Calculated properties

When Se-site-doped ZnSe (F-43m) with 3.4×10²⁰ I atoms per cm³ (1.56% of that sublattice) (neutral dopants in a periodic supercell, undoped r2SCAN lattice parameters, without SOC) is calculated with r²SCAN (remark: not checked against measurements), the Fermi level referenced to the CBM in the charged, jellium-compensated undoped cell with as many conduction electrons is 0.878 eV.

When the reaction 2 Ni(CH2CHCH2)2(g) + 3 Al(CH3)3(g) → Ni2Al3(s) + 4 CH3CHCH2(g) + 13/4 C2H4(g) + 5/2 CH4(g) is calculated with r²SCAN+rVV10//rev-vdW-DF2 (remark: this method missed its lab check, putting depositions too far uphill), the reaction energy (electronic) is -4.65 eV, the ΔrG at 200 °C, pi = 1 bar for every gas is -7.01 eV, the ΔrG at 300 °C, pi = 1 bar for every gas is -7.52 eV and the ΔrG at 400 °C, pi = 1 bar for every gas is -8.01 eV.

We ran r²SCAN ΔSCF on r²SCAN+rVV10 geometries on an F atom (bonded to Xe, and to Hf of the surface) of intact adsorbed XeF2 on bare monoclinic-phase HfO2 (-111) substrate (0.76 nm⁻² coverage) (remark: not checked against measurements; at best metastable, as a reacted form is lower) and found that its ΔBE_initial(F 1s) vs. F bonded to Xe in XeF2(g) is 1.38 eV.

We ran RPBE on CuZn in Pm-3m (stretched along [111], otherwise unconstrained) (remark: past the first instability in r2SCAN) and found that its true tensile stress at 5% strain is 6.92 GPa, its true tensile stress at 7.5% strain is 9.04 GPa, its true tensile stress at 10% strain is 10.2 GPa, its true tensile stress at 12.5% strain is 11.5 GPa, its true tensile stress at 15% strain is 11.9 GPa and its true tensile stress at 17.5% strain is 12.1 GPa.

When the gas-phase reaction MoO2(acac)2 + Si(NH2)3 → MoO(acac)2 + Si(O)(NH2)3 (second reactant: a molecular model of a K centre, which is a threefold Si with an unpaired electron; surface modeled: silicon nitride; acac: acetylacetonate) is calculated with ωB97X-D3(BJ) (remark: the pair has a much lower bound form, so the molecule may stay on the site instead), the 298 K reaction entropy at 1 bar is 3.5 J/(mol K) and the ZPE correction to ΔH_rxn is 1.0 kJ/mol.

We ran DD-r²SCAN on a sulfur-on-oxygen substitution next to a tin-on-silicon substitution in alpha-quartz silica (total spin moment of 0 μB in the +2 charge state and 1 μB in the +1 charge state, with a metastable structure in the +2 charge state) (remark: it has rearranged away from the named sites; one charge is never the lowest (negative U); a lower electronic state was found; such values missed their lab check) and found that its vertical emission energy for radiative capture of an electron by the defect in charge state +2 is 4.65 eV and its vertical photoionization energy for hole emission from charge state +2 is 5.93 eV.

When RhAl in Pm-3m (in tension along [100], other stresses relaxed) is calculated with r²SCAN (remark: past the first instability in r2SCAN), the volume strain εV in tension at ε = 57.5% is 24.0 %, the volume strain εV in tension at ε = 60% is 25.3 % and the volume strain εV in tension at ε = 62.5% is 26.6 %.

When an In atom (bonded to 5 O; 3.88 Å from the defect) at an O vacancy with one H 4.3 Å away (charge +1; as H on metal; the missing O was bonded to 3 Ga and 1 Zn; the metals nearest to the vacant site are Ga at 2.1 Å, Zn at 2.2 Å, Ga at 2.4 Å, Ga at 2.5 Å and Ga at 3.1 Å) in amorphous InGaZnO4 of low density (5.53 g/cm³) is calculated with HSE06 on r²SCAN geometries (remark: such values missed their lab check, which had only other elements; a learned potential made the glass; the structure isn't a minimum in HSE06), the nuclear quadrupole interaction constant C_Q(¹¹⁵In) is 76 MHz.

We ran r²SCAN on hafnium disilicide in Cmcm (C49 structure, axes c < a < b, in shear on (100) along [001], other stresses relaxed) (remark: past the first instability in r2SCAN) and found that its minimum acoustic wave modulus ρv_min² (14% shear strain) is -1538.2 GPa and its minimum acoustic wave modulus ρv_min² (21% shear strain) is 7.3 GPa.

When a Ti atom (in I3Ti; bonded to 3 I, and to 4 Si and 3 Co of the surface) of reacted TiI4 (split into I3Ti (on Co and Si) and I (on Co and Si)) on bare CoSi2(111), ending in a Si-Co-Si trilayer (coverage 0.91 per nm²) is calculated with PBEsol ΔSCF on r²SCAN+rVV10 geometries (remark: its lab check passed, but had no case like this; its calibration, in a metal, may not carry over; other products may be lower; less sure for a transition metal in a compound), the Ti 2p3/2 BE (vs. EF, one-point calibration to experiment) is 454.22 eV.

We ran ωB97M-V/SMD//B3LYP-D4 on aqueous-phase oxidation by H2O2 of the Si-H bond in silicon modeled as a SiH(SiH3)2-H cluster (1 M etchant plus 4 more explicit water molecules, one-step oxidation channel, not the lowest channel identified) (remark: this method missed its lab check; probably too high, as this functional overestimates saddles with a long O-O bond) and found that its overall free-energy barrier ΔG‡ (25 °C, largest climb from the reactants or any earlier minimum) is 177.8 kJ/mol.

We ran r²SCAN with HSE06 band edges on an arsenic-on-lanthanum substitution in rhombohedral perovskite lanthanum aluminate and found that its ZPL (h⁺ capture at q = -1) is 3.97 eV, its lattice reorganization energy λ (h⁺ capture, initial q = -1) is 1.54 eV, its mean phonon energy of the q → q + 1 hole-capture transition with q = -1 is 44 meV, its lower limit of the Huang-Rhys parameter for hole capture at q = -1 is 34.8, its classical barrier ΔEb for non-radiative hole capture in the -1 charge state is 0.96 eV and its emission FWHM at room temperature for hole capture in charge state -1 is 0.74 eV.

We ran HSE06 on N substituting for O near the interface of Al2O3 on Al0.25Ga0.75N(0001) (depth 2.8 Å in a-Al2O3 from interface 1 with the Ga face (0001) of Al0.25Ga0.75N, site with 4 Al neighbours) (remark: one site in one model; the glass itself may hold the carrier; this method missed its lab check; includes rebonding) and found that its mass-weighted displacement ΔQ between charge states +3 and +2 is 5.7 amu^½ Å.

We ran LAK on r²SCAN geometries on an O atom (bonded to 1 In and 3 Zn; 2.81 Å from the defect) at an O vacancy holding one H (charge -1; as H on metal; the missing O was bonded to 3 In and 1 Zn; nearest metals In at 2.0 Å, In at 2.0 Å, Zn at 2.3 Å, In at 2.5 Å and In at 3.7 Å) in amorphous 5:1:3 indium-gallium-zinc oxide (remark: such values missed their lab check; a learned potential made the glass; it may ionize in a larger cell; metals trap two of the electrons, and in HSE06 such forms are almost never as stable as charge +1) and found that its electric quadrupole coupling constant C_Q of the O-17 nucleus is 2.53 MHz.

We ran HSE06 at r²SCAN's lattice on a germanium-on-gallium substitution next to a magnesium-on-gallium substitution in hexagonal gallium nitride (C1 geometry, q = 0) and found that its average distance between the defect Mg atom and 4 neighboring N atoms is 2.043 Å.

When the second transition state in the aqueous cleavage of the Si-Cl bond of Si(SiH3)3-Cl (a cluster model of silicon after a halogen's etch) by acid hydrolysis with H3O⁺ (4 further explicit waters, etchant at 1 mol/L, associative path; at this point: Si-Cl breaks and 2 H transfers) is calculated with B3LYP-D4/C-PCM, the Si–Cl distance to the leaving group is 2.847 Å and the imaginary frequency (absolute value) is 387 cm-1.